DFT results

crystal; system; method; remark; vertical level above valence band of InAs (charge +1 to 0) [eV]; relaxation energy after the vertical transition (charge +1 to 0) [eV]; vertical level above valence band of InAs (charge 0 to +1) [eV]; relaxation energy after the vertical transition (charge 0 to +1) [eV]; mass-weighted displacement ΔQ between the charge states (+1/0) [amu^½ Å]
substitutional In on the As site near the In-terminated InAs(001) surface covered with HfO2; 1.1 Å into the InAs from interface 2, the lower cation-terminated (001) face of InAs against HfO2, at a site bonded to 4 In; DFT-HSE06; "one site in one model; a metastable level; includes a wider rearrangement of the stack; its depth differs with its charge; this method missed its lab check; includes rebonding"; 0.69; 0.49; -0.20; 0.40; 43.4